{"formula": "Au2ZnIn2Se4S", "sg": "#8", "xc": "DFT (r2SCAN)", "remark": "doubtful: this method may have relaxed the cell to another structure than the given one", "lowest zone-center optical phonon frequency (negative if imaginary) [cm-1]": 27.39}
{"formula": "RuAu3 intermetallic", "sg": "#65", "case": "at the lattice parameters of RuRh3", "xc": "DFT (PBEsol)", "lowest zone-center optical phonon frequency (negative if imaginary) [cm-1]": 95.01, "electron-phonon mass enhancement parameter λ": 0.271, "mean free path le of conduction electrons at 300 K [nm]": 10.31}
{"formula": "CsKGa2Pb2 intermetallic", "sg": "#99", "xc": "SCAN+rVV10", "atomic volume [A^3/atom]": 34}
{"formula": "TlMgGaI2Br4", "sg": "#5", "xc": "DFT (PBEsol)", "conduction-band effective mass [m_e]": 0.77}